DFT results

According to GFN1-xTB (tight binding), a neutral C vacancy in Si3C (P-4m2) (32-atom cell) has a DOS within ~0.4 eV of E$_{F}$ of 0.268 states/eV per atom.
At the PBE level, NiVSi(110) (F-43m, no. 216) (film thickness 3.9 Å) shows a vacuum work function of 4.40 eV.
At the RPBE level, the (010) surface of CdCoF4 (Cmmm) (3.5 Å film) shows a magnetic moment of 0.50 μB per atom.
According to PBE, MnNaP(100) (P4/nmm, no. 129) (film thickness 11.1 Å) (remark: doubtful: it includes the strain energy of another functional's geometry) has a γ$_{surf}$ of 0.95 J m⁻².
At the PBEsol level, Pb substituting for In (site 4 of 4) in In2GaP2As (P3m1) (1 in 12) (remark: doubtful) shows a total magnetic moment per cell of 0.375 μ_B and a largest single-site spin moment (m$_{max}$) of 0.044 μ_B.
At the r²SCAN level, ZnCuS$_{2}$(11-20) (P3m1, no. 156) (film thickness 5.6 Å) shows a vacuum work function of 5.98 eV.
At the HSE06@PBE level, indium gallium aluminum nitride (In$_{2}$GaAlN$_{4}$) (#82) shows a calculated widest gap in the density of states around E$_{F}$ of 2.042 eV and a calculated HOMO-LUMO energy gap ΔE$_{HL}$ of 2.042 eV.
According to HSE06@PBE, Al$_{2}$GaP$_{3}$(11-20) (P3m1, no. 156) (film thickness 3.9 Å) has a calculated direct band gap of 3.038 eV.
According to PBE+D3(BJ), a 2D sheet of SnTiS$_{4}$ (P2/m, no. 10) (number of layers: 1) has a mean nearest-neighbor separation of 2.473 Å, a thickness t measured between outermost atomic centres of 2.921 Å, a cell parameter a of 3.519 Å and a lattice parameter b of 6.227 Å.
According to LDA, IrSi$_{2}$(111) (Fm-3m, no. 225) (film thickness 13.1 Å) has a DOS within ~0.2 eV of E$_{F}$ of 0.469 states/eV per atom.
At the r²SCAN level, TiHfN$_{2}$ (P4/mmm, no. 123) shows a cell parameter a of 3.111 Å and a cell parameter along the c axis of 4.396 Å.
According to PET-OMat-S+D3(BJ) (machine-learned potential), a neutral Al-on-In antisite (site 3 of 3) in ScIn3Al2N6 (Cm) (36-atom cell, from the pure elements) has a formation enthalpy of -2.48 eV.
According to SevenNet-l3i5 (machine-learned potential), AlZr$_{3}$HfScN$_{2}$ (P3m1, no. 156) has a formation enthalpy of -1.04 eV per atom.
At the PBEsol level, diamond (carbon) shows a calculated direct band gap of 5.580 eV. In the lab, it shows a smallest direct gap of 7.3 eV (diamond, Γ25'v to Γ15c).
At the PBEsol level, Pb4HfZrTi2O12 (I4mm) shows a cell volume per atom of 13.4 Å³ per atom.
At the PBE+D3(BJ) level, ReMoS$_{4}$ (C2/m, no. 12) shows an average spacing between adjacent layers of 6.025 Å.
According to r²SCAN, CuBi(11-20) (P6$_{3}$/mmc, no. 194) (film thickness 11.1 Å) has a γ$_{surf}$ of 0.65 J m⁻².
At the r²SCAN+D3(BJ) level, WTaSe$_{2}$Te$_{2}$ (P3m1, no. 156) shows a cell parameter a of 3.491 Å and a cell parameter along the c axis of 13.54 Å.
According to PBE, MgCaH$_{4}$(100) (P2$_{1}$/m, no. 11) (film thickness 11.5 Å) has a γ$_{surf}$ of 0.71 J m⁻².
At the LDA level, Ge$_{4}$Si(100) (C2/m, no. 12) (H-passivated thin film, t = 5.7 Å) (remark: doubtful: it includes the strain energy of another functional's geometry) shows an E$_{surf}$ with the bulk solid and H$_{2}$ molecules as reference states of 0.159 J m⁻².
At the rVV10 level, SnScGeSbS$_{5}$ (P3m1, no. 156) shows a m$_{e}$* of 0.70 m₀.
At the LDA level, the point defect $\mathrm{Zn_{Cu}}$ in CuSr$_{2}$O$_{4}$ (I4/mmm, no. 139) (1 out of 5) (remark: doubtful) shows a DOS within ~0.4 eV of E$_{F}$ of 0.417 states/eV per atom.
At the MACE-MPA-0 (machine-learned potential) level, the neutral point defect $\mathrm{V_{Si}}$ in sinoite (disilicon dinitride oxide) (30-atom supercell, referenced to the pure elements) shows a formation enthalpy of 12.15 eV.
At the LDA level, MgS2 (R-3m) (remark: doubtful: it includes the strain energy of another functional's geometry) shows a formation enthalpy of -1.03 eV per atom.